Computed values

[HSE12s] Sc-Al compound ScAl2 (space group Cmmm), Vac_Al× center, simulation box of 72 atoms: average DOS within approximately ±0.4 eV of the Fermi level = 0.342 states/eV per atom
[PBEsol] C15 uranium dialuminide, Sr_U center, 1-in-8 replacement: average DOS within approximately ±0.4 eV of the Fermi level = 1.697 states/eV per atom, spin polarization near E_F = 45.79 %, highest spin moment of any atom = 2.066 μ_B
[vdW-DF3-opt2] HfTi3P2 (space group I4mm), neutral P vacancy (next to 1 Hf and 8 Ti), 30-atom cell: average DOS within approximately ±0.4 eV of the Fermi level = 0.715 states/eV per atom
[r2SCAN] CaNi4Si6 (space group I-42m), Sb substituting for Si (8-fold site), 1 in 18: average DOS within approximately ±0.4 eV of the Fermi level = 0.339 states/eV per atom
[r2SCAN] MnP-type PdSi (space group Pnma), Li substituting for Pd, 1 in 16: average DOS within approximately ±0.4 eV of the Fermi level = 0.268 states/eV per atom
[r2SCAN] Fe-Pt-Pd-Ni compound Fe2PtPdNi4 (space group P4/mmm), Vac_Pt× center, simulation box of 32 atoms: average DOS within approximately ±0.4 eV of the Fermi level = 0.603 states/eV per atom, spin polarization near E_F = -53.73 %, total spin magnetic moment of the cell = 40.68 μ_B, highest spin moment of any atom = 3.364 μ_B
[r2SCAN] Al2InPAs2 (space group C2/m): average DOS within approximately ±0.4 eV of the Fermi level = 0.348 states/eV per atom
[SOGGA] Sc-Ir-Bi compound Sc4IrBi2 (space group I4/mcm): average DOS within approximately ±0.4 eV of the Fermi level = 0.705 states/eV per atom
[r2SCAN] hafnium vanadium carbide Hf2VC3 (space group I4/mmm): average DOS within approximately ±0.4 eV of the Fermi level = 0.385 states/eV per atom
[LDA] ScIn2Hf4N7 (space group C2/m), Al substituting for In, 1 in 4: average DOS within approximately ±0.4 eV of the Fermi level = 0.167 states/eV per atom
[r2SCAN] Ru-Co compound Ru2Co3 (space group P3m1), Pd_Co center (site 4 of 6), 5.56% Pd doping: average DOS within approximately ±0.4 eV of the Fermi level = 0.904 states/eV per atom, spin polarization near E_F = -32.94 %, total spin magnetic moment of the cell = 30.23 μ_B, highest spin moment of any atom = 1.984 μ_B
[optB88-vdW] Ti-Ru-Rh compound Ti3Ru2Rh (space group P4/mmm): average DOS within approximately ±0.4 eV of the Fermi level = 0.833 states/eV per atom
[HSE06] tantalum ruthenium boride TaRu3B (space group Pm-3m): average DOS within approximately ±0.4 eV of the Fermi level = 0.205 states/eV per atom
[LDA] Ti-Cu-Al compound TiCuAl (space group I4mm): average DOS within approximately ±0.4 eV of the Fermi level = 0.724 states/eV per atom
[r2SCAN] Zr6N5O (space group C2/m): average DOS within approximately ±0.4 eV of the Fermi level = 0.345 states/eV per atom, modulus of rigidity (Hill average) = 136.9 GPa, Hill-averaged Young's modulus = 346.6 GPa, Hill-averaged Poisson ratio = 0.266, polycrystalline P-wave velocity = 7.694 km/s, polycrystalline transverse sound velocity = 4.346 km/s
[r2SCAN] Ti-Cu-Al compound Ti4Cu3Al (space group P4mm), Vac_Ti× center (site 3 of 4), simulation box of 32 atoms: average DOS within approximately ±0.4 eV of the Fermi level = 0.613 states/eV per atom
[LDA] yttrium rhodium germanide YRhGe (space group Pnma): average DOS within approximately ±0.4 eV of the Fermi level = 0.546 states/eV per atom
[SG4] Y-Sc-Zn-In compound YScZnIn (space group F-43m), Y_Zn× center, simulation box of 32 atoms: average DOS within approximately ±0.4 eV of the Fermi level = 0.890 states/eV per atom
[r²SCAN+SOC] Y2PdGa2 (space group C2/m), Zn substituting for Ga (4-fold site), 12.5% Zn: average DOS within approximately ±0.4 eV of the Fermi level = 0.653 states/eV per atom
[PBEsol] aluminum indium antimonide Al11InSb12 (space group Cm): average DOS within approximately ±0.4 eV of the Fermi level = 0.315 states/eV per atom, mixing energy relative to InSb and AlSb in the Cmcm structure = 9.489 meV/atom
[LDA+SOC] NbV2S6 (space group P-31m): average DOS within approximately ±0.4 eV of the Fermi level = 0.710 states/eV per atom, highest spin moment of any atom = 0.418 μ_B, largest magnitude of the atomic orbital moment μ_L = 0.006 μ_B
[r2SCAN] NiHf2GeSi (space group C2/m): average DOS within approximately ±0.4 eV of the Fermi level = 0.454 states/eV per atom
[HSE06] Zr-Pt-Ag compound ZrPt6Ag (space group P4/mmm), Zn_Pt center (next to 4 Ag and 8 Pt), 8.33% Zn doping: average DOS within approximately ±0.4 eV of the Fermi level = 0.494 states/eV per atom
[r2SCAN] Y8GeAs3Te3 (space group R-3m), neutral N interstitial, 30-atom cell: average DOS within approximately ±0.4 eV of the Fermi level = 0.331 states/eV per atom